1. an O vacancy near the interface of monoclinic ZrO2(001) on amorphous SiO2, 1.9 Å into the amorphous SiO2 from interface 2, at a site bonded to 2 Si: DFT (r2SCAN) (remark: one site in one model; a metastable level in HSE06; not converged with the cell's size; the same calculation in HSE06 missed its lab check) height of the +2/+1 charge-state transition level above the valence band maximum of monoclinic ZrO2 3.47 eV